Calculated properties

compound	symmetry	case	method	surface energy [J/m2]
Cs4SiTe4	P-43n	(210) surface	r2SCAN	0.2